Simulation summary

Formula & Symmetry & System & lab value & Method & Remark & Result \\
\hline
pyrite-type CdS2 & - & - & - & PBEsol & - & mean atomic volume 20.7 Å3/atom \\
sphalerite (zinc(II) sulfide) & - & +3.6% shear strain between [001] and [110] & - & PBE & - & strain energy 3.711 meV atom⁻¹; shearing stress 1.644 GPa \\
Co3Pt2Cu3 & P4mm & -3% biaxial strain in the (001) plane & - & r2SCAN & - & net magnetization 0.80 Bohr magnetons per atom \\
NiAs-type CrAs & P63/mmc & - & CrAs (MnP type, Pnma): ordered moment 1.7 μB (for Cr, double helical order) & r2SCAN & - & D(E) averaged from about 0.2 eV below to about 0.2 eV above E_F 0.487 states/eV per atom; spin polarization P close to the Fermi level 41.90 %; maximum site-projected spin moment 2.937 μ_B \\
In2CN & R-3m & on the lattice of Sc2CN & - & PBE & - & ⟨d_NN⟩ 2.295 angstrom; ⟨d_NN⟩ (In site, 6-fold coordination) 2.300 angstrom \\
Sr2RuNbO6 & P4/mmm & at 1.5 GPa & - & PBE & - & mean atomic volume 12.9 Å3/atom \\
lonsdaleite (carbon) & - & - & C (diamond, Fd-3m): bulk modulus 445 GPa (single crystal) & PBEsol & - & K_0 452 GPa \\
BaPbSn2O6 & P4/mmm & at 15 GPa & - & PET-OMat-S (machine-learned potential) & - & mean atomic volume 13.2 Å3/atom \\
Al4Se3S & Cm & - & - & PET-OMat-S+D3(BJ) (machine-learned potential) & - & Hill-averaged shear modulus G_H 17.80 GPa; aggregate Young's modulus Y (VRH) 44.26 GPa; Poisson's ratio from the Hill-averaged bulk and shear moduli 0.243 \\
SnWO5 & Pmn21 & +2.4% uniaxial strain along [001] & - & PBE & - & calculated minimum direct energy gap 1.333 eV \\
CaPbAl4Se8 & P422 & - & - & PBE & - & enthalpy of formation -1.00 eV atom⁻¹ \\
Zn4Se3Te & Cm & +3% uniaxial strain along [010] & - & PBE & - & calculated electronic band gap 0.82 eV \\
TiPtSe2Te2 & P-3m1 & - & - & rev-vdW-DF2 & - & calculated electronic band gap 0.00 eV \\
TlGaSeTe & P-6m2 & - & - & PET-MAD-S 1.6+D3(BJ) (machine-learned potential) & - & K_0 28 GPa \\
ZrSi3O8 & P3m1 & - & - & r2SCAN & doubtful & enthalpy of formation -3.08 eV atom⁻¹ \\
NbAg & Cmmm & - & - & PBE & - & K_0 137 GPa \\